First-principles data

With r²SCAN+rVV10, we obtain for the etch step (*Si)2(*SiH)SiH + H2O(g) + H2O(g) → (*Si)2(*SiH)Si(OH) + H2(g) + H2O(g) (H2O replacing H, with a second H2O as the proton's relay) on Si(100) 2×1 with both atoms of every dimer bearing one H (in-plane supercell area: 1.18 nm2) a ZPE(TS) − ZPE(adsorbed state) of -0.08 eV, a zero-point correction to the apparent activation barrier, measured from the separated reactants of 0.06 eV, a ZPE correction to the co-adsorption energy of the two molecules in the pre-reaction state of 0.14 eV and a ZPE correction to the reaction energy (separated reactants → separated products) of -0.14 eV.